{"formula": "B4C", "sg": "Cm", "case": "As_{C} defect (site 1 of 3), 1 in 12", "xc": "HSE06", "remark": "doubtful: it includes the strain energy of another functional's geometry", "substitution energy [eV]": 4.40}
{"formula": "Ta2Nb5", "sg": "C2/m", "case": "Mo substituting for Nb (next to 9 Nb and 5 Ta), 1 in 20", "xc": "r2SCAN+SOC", "remark": "doubtful: it includes the strain energy of another functional's geometry", "substitution energy [eV]": -0.22}
{"formula": "NbVO5", "sg": "Pnma", "case": "In substituting for V, 1 in 4", "xc": "LDA", "remark": "doubtful: it includes the strain energy of another functional's geometry", "substitution energy [eV]": 8.39}
{"formula": "langasite-type Fe3O14SbSi2Sr3", "case": "Ni_{Fe} defect, 1 in 6", "xc": "r²SCAN", "remark": "not the ground state; doubtful: two programs disagree under PBEsol", "substitution energy [eV]": 2.12}
{"formula": "alpha-OSn", "case": "Ag_{Sn} defect, 1 in 16", "xc": "r2SCAN+rVV10", "substitution energy [eV]": 1.84}
{"formula": "Hf4NiSi", "sg": "I422", "case": "Pt_{Ni} defect, 1 in 4", "xc": "PBEsol", "substitution energy [eV]": -1.16}
{"formula": "CuNbRh2", "sg": "P4/mmm", "case": "Ni_{Cu} defect, 1 in 8", "xc": "HSE06", "substitution energy [eV]": -0.21}
{"formula": "Bi2MnO8Pd3", "sg": "P-1", "case": "Cd_{Bi} defect, 1 in 4", "xc": "r²SCAN", "substitution energy [eV]": 0.15}
{"formula": "palmierite-type O8Sr3V2", "case": "P_{O} defect (5-fold site), 1 in 32", "xc": "HSE06", "substitution energy [eV]": 6.20}
{"formula": "La6BiSe5", "sg": "C2/m", "case": "Cl substituting for Se (site 1 of 3), 1 in 15", "xc": "PBEsol", "substitution energy [eV]": 0.65}
{"formula": "AgBC4N4", "sg": "P-43m", "case": "Zn substituting for B, 1 in 4", "xc": "r²SCAN", "substitution energy [eV]": 3.21}
{"formula": "B4Nb3", "sg": "C2/m", "case": "Ti_{Nb} defect (7-fold site), 1 in 15", "xc": "r²SCAN", "substitution energy [eV]": -0.59}